Simulation summary

Zn4Au3Rb3 (#164) by Ziman's formula (on r²SCAN's electron-phonon coupling, with PBEsol's spin-orbit correction) -> d ln ρe-ph/dT at T = 300 K (r2SCAN, SOC-corrected where applicable) 0.343 % per K
In2AgNaSe4 (#166) by r²SCAN+rVV10 -> theoretical density 6.13 g/cc, energy above the lowest-energy combination of other phases 11 meV atom⁻¹, cohesive energy (E_coh) 3.30 eV atom⁻¹
tetragonal barium molybdate(VI), (001) slab by r2SCAN meta-GGA -> surface formation energy 0.43 J m⁻²
AuNa2As (#63), temperature: 600, bands: hse06, carriers: electrons, doping: 19 by perturbation theory (r²SCAN) -> high-frequency dielectric constant ε∞ used in the AMSET calculation 13.2
Al2CuRe (#119) by Meep, on r²SCAN -> wire-grid polarizer extinction ratio at 365 nm 42.1 dB, transmission of the wire grid at 365 nm 62 %
sodium cuprate(III) (NaCuO2) (#12), temperature: 300 by r²SCAN+U -> r²SCAN+U Boltzmann transport lattice thermal conductivity κ_lat along [001] at 300 K 7.45 W m⁻¹ K⁻¹
RbCdAuTe2 (Pnma), temperature: 300 by Boltzmann equation in PET-MAD, on a structure that the potential relaxed and DFT didn't -> phonon ⟨Γ/ω⟩ at 300 K (MLIP, BTE) 12.39 %
Ti4Li3O8 (#115), wavelength: 555, thickness: 200 by r²SCAN, for the best-conducting or the mean polarisation -> lowest plasmon energy (best-conducting or mean polarization) 2.09 eV
Ti2GeO6 (#136) by Meep, on r²SCAN+U with the gap of HSE06 -> wire-grid polarizer extinction ratio at 248 nm 32.5 dB, transmission of the wire grid at 248 nm 38 %
ReCr3B8 (#6) by r2SCAN meta-GGA -> atomic volume 8.0 Å3/atom
CaIn4Sn4 (I4/mmm), (310) surface by r2SCAN meta-GGA -> electron work function 3.99 eV
ReNbCrBa2KO9 (#156), double counting: following, bands: r2scan, kelvin: 600 by r²SCAN+DMFT at 600 K, paramagnetic, with an assumed rate for phonons (remark: sensitive to the assumed scattering) -> thermopower at 600 K from DMFT -30 μV/K